Simulation summary

formula & system & method & remark & binding energy E$_b$ of the hafnium 4f7/2 level with respect to the vacuum level of the surface without adsorbates (calibrated to one measured line) [eV] \\
\hline
monoclinic HfO$_2$(001) after fluorination, with 7.6 F atoms/nm² in bridge sites & surface Hf atom (bonded to 4 O and 2 F, and to F of the adsorbate; 1.0 Å below the adsorbate-free surface's top heavy atom) beside reacted MoF6 (split into F5Mo (on Hf and O) and F (on Hf)), adsorption density 0.95 nm⁻² & PBEsol ΔSCF on r²SCAN+rVV10 geometries & its lab check passed, but had no case like this; one of several forms of this termination; the surface is metastable, as it has a lower form; its calibration, in a metal, may not carry over; other products may be lower; less sure for a transition metal in a compound & 22.31 \\